Computed values

anatase O$_{2}$Ti, Al$_\text{Ti}$-Y$_\text{Ti}$ pair, lowest-energy configuration for each charge state
functional: HSE06 hybrid DFT
remark: an unsure charge correction; its two charges lie on unlike sites or axes; not checked against measurements
transition level above the valence band top at a hydrostatic volume change of +1.5% (0/-2): 1.314 eV
transition level above the valence band top at +1% strain under uniaxial stress along [100] in the most favourable orientation (0/-2): 1.271 eV